3C-carborundum, cobalt on the carbon site, charge state +1, off-site Co (interstitial–vacancy-like), free-carrier scattering neglected, defect concentration 1×10²⁰ cm⁻³ / r²SCAN + T-matrix and Boltzmann transport (remark: this method missed its lab check on dopants that give free carriers; the defect's scattering is probably a little low; may not be converged in the phonon mesh) / lattice thermal conductivity at 300 K with a boundary scattering length of 20 nm: 26.7 W m⁻¹ K⁻¹ / lattice thermal conductivity at 300 K with a boundary scattering length of 100 nm: 52.0 W m⁻¹ K⁻¹ / lattice thermal conductivity at 300 K with a boundary scattering length of 1000 nm: 78.8 W m⁻¹ K⁻¹